Relaxed structures from a DFT study of N2 adsorbed on Al/Ru-terminated RuAl(110)

They can include metastable forms and reference structures, such as a clean host or a free molecule. Learned potentials proposed many of the starting structures, and made any amorphous part.

A slab (Al32N2Ru32), relaxed in rev-vdW-DF2 with the first 32 atoms held:
66
Lattice="10.3674 0 0 -3.4558 9.7744 0 0 0 22.5" pbc="T T F"
Ru 0.864 1.222 6
Al 3.456 1.222 6
Ru 6.048 1.222 6
Al 8.639 1.222 6
Al 0 3.665 6
Ru 2.592 3.665 6
Al 5.184 3.665 6
Ru 7.776 3.665 6
Ru -0.864 6.109 6
Al 1.728 6.109 6
Ru 4.32 6.109 6
Al 6.912 6.109 6
Al -1.728 8.553 6
Ru 0.864 8.553 6
Al 3.456 8.553 6
Ru 6.048 8.553 6
Al 0 0 8.116
Ru 2.592 0 8.116
Al 5.184 0 8.116
Ru 7.776 0 8.116
Ru -0.864 2.444 8.116
Al 1.728 2.444 8.116
Ru 4.32 2.444 8.116
Al 6.912 2.444 8.116
Al -1.728 4.887 8.116
Ru 0.864 4.887 8.116
Al 3.456 4.887 8.116
Ru 6.048 4.887 8.116
Ru -2.592 7.331 8.116
Al 0 7.331 8.116
Ru 2.592 7.331 8.116
Al 5.184 7.331 8.116
Ru 0.875 1.213 10.208
Al 3.467 1.241 10.21
Ru 6.063 1.213 10.21
Al 8.65 1.244 10.209
Al -0.018 3.647 10.207
Ru 2.569 3.678 10.209
Al 5.165 3.651 10.21
Ru 7.758 3.677 10.208
Ru -0.851 6.096 10.21
Al 1.741 6.134 10.234
Ru 4.324 6.106 10.22
Al 6.919 6.131 10.21
Al -1.741 8.535 10.21
Al 3.437 8.532 10.233
Ru 0.855 8.56 10.22
Ru 6.029 8.569 10.209
Al 0 0.004 12.338
Ru 2.582 0.006 12.277
Al 5.182 0.006 12.334
Ru 7.79 0.038 12.278
Al 1.725 2.441 12.338
Ru 4.313 2.449 12.316
Ru 9.496 2.45 12.317
Al 6.899 2.457 12.338
Ru 0.832 4.859 12.278
Al 3.438 4.892 12.332
Ru 6.041 4.891 12.277
Al 8.621 4.895 12.338
Al -0.005 7.329 12.332
Al 5.174 7.344 12.333
Ru 7.768 7.337 12.316
Ru 2.585 7.336 12.478
N 2.579 7.325 14.446
N 2.575 7.317 15.567

A slab (Al32N2Ru32), relaxed in rev-vdW-DF2 with the first 32 atoms held:
66
Lattice="10.3674 0 0 -3.4558 9.7744 0 0 0 22.5" pbc="T T F"
Ru 0.864 1.222 6
Al 3.456 1.222 6
Ru 6.048 1.222 6
Al 8.639 1.222 6
Al 0 3.665 6
Ru 2.592 3.665 6
Al 5.184 3.665 6
Ru 7.776 3.665 6
Ru -0.864 6.109 6
Al 1.728 6.109 6
Ru 4.32 6.109 6
Al 6.912 6.109 6
Al -1.728 8.553 6
Ru 0.864 8.553 6
Al 3.456 8.553 6
Ru 6.048 8.553 6
Al 0 0 8.116
Ru 2.592 0 8.116
Al 5.184 0 8.116
Ru 7.776 0 8.116
Ru -0.864 2.444 8.116
Al 1.728 2.444 8.116
Ru 4.32 2.444 8.116
Al 6.912 2.444 8.116
Al -1.728 4.887 8.116
Ru 0.864 4.887 8.116
Al 3.456 4.887 8.116
Ru 6.048 4.887 8.116
Ru -2.592 7.331 8.116
Al 0 7.331 8.116
Ru 2.592 7.331 8.116
Al 5.184 7.331 8.116
Ru 0.864 1.22 10.208
Al 3.458 1.226 10.198
Ru 6.036 1.224 10.212
Al 8.641 1.221 10.202
Al 0 3.665 10.217
Ru 2.598 3.655 10.212
Ru 7.769 3.675 10.212
Ru -0.864 6.111 10.207
Al 1.727 6.11 10.202
Ru 4.331 6.106 10.212
Al 6.909 6.105 10.197
Al -1.728 8.553 10.217
Ru 0.862 8.552 10.208
Al 3.456 8.553 10.217
Ru 6.049 8.553 10.208
Al 5.184 3.665 10.301
Ru 2.618 0.038 12.286
Ru 7.8 0.013 12.297
Al 6.929 2.431 12.269
Ru 9.5 2.416 12.297
Al 1.696 2.47 12.336
Al -1.696 4.862 12.336
Ru 0.868 4.914 12.297
Al 3.438 4.9 12.268
Ru 2.567 7.318 12.297
Ru 7.748 7.292 12.286
Al -0.037 7.356 12.338
Al 5.149 7.352 12.336
Al -3.42 9.749 12.338
Al 1.763 9.753 12.336
Ru 4.299 2.414 12.489
Ru 6.067 4.915 12.49
N 4.841 3.185 14.273
N 5.519 4.144 14.271

A slab (Al32N2Ru32), relaxed in rev-vdW-DF2 with the first 32 atoms held:
66
Lattice="10.3674 0 0 -3.4558 9.7744 0 0 0 22.5" pbc="T T F"
Ru 0.864 1.222 6
Al 3.456 1.222 6
Ru 6.048 1.222 6
Al 8.639 1.222 6
Al 0 3.665 6
Ru 2.592 3.665 6
Al 5.184 3.665 6
Ru 7.776 3.665 6
Ru -0.864 6.109 6
Al 1.728 6.109 6
Ru 4.32 6.109 6
Al 6.912 6.109 6
Al -1.728 8.553 6
Ru 0.864 8.553 6
Al 3.456 8.553 6
Ru 6.048 8.553 6
Al 0 0 8.116
Ru 2.592 0 8.116
Al 5.184 0 8.116
Ru 7.776 0 8.116
Ru -0.864 2.444 8.116
Al 1.728 2.444 8.116
Ru 4.32 2.444 8.116
Al 6.912 2.444 8.116
Al -1.728 4.887 8.116
Ru 0.864 4.887 8.116
Al 3.456 4.887 8.116
Ru 6.048 4.887 8.116
Ru -2.592 7.331 8.116
Al 0 7.331 8.116
Ru 2.592 7.331 8.116
Al 5.184 7.331 8.116
Ru 0.852 1.23 10.208
Al 3.444 1.204 10.207
Ru 6.031 1.231 10.21
Al 8.626 1.208 10.21
Al 0.008 3.682 10.21
Ru 2.606 3.652 10.21
Al 5.198 3.686 10.234
Ru 7.78 3.662 10.22
Ru -0.878 6.122 10.21
Al 1.719 6.091 10.21
Ru 4.314 6.113 10.219
Al 6.897 6.089 10.233
Ru 0.877 8.543 10.208
Ru 6.065 8.544 10.21
Al -1.715 8.57 10.207
Al 3.47 8.567 10.21
Ru 2.593 -0.001 12.315
Ru 7.776 -0.001 12.314
Al 10.363 0.007 12.337
Ru -0.861 2.442 12.28
Al 1.72 2.445 12.337
Ru 4.297 2.41 12.28
Al 6.905 2.442 12.332
Al -1.729 4.894 12.333
Ru 0.865 4.887 12.314
Al 3.459 4.88 12.33
Al 0.01 7.328 12.338
Ru 2.59 7.332 12.278
Al 5.192 7.33 12.331
Ru -2.568 7.363 12.28
Al 1.734 9.766 12.338
Ru 6.049 4.886 12.477
N 6.034 4.897 14.446
N 6.023 4.904 15.566
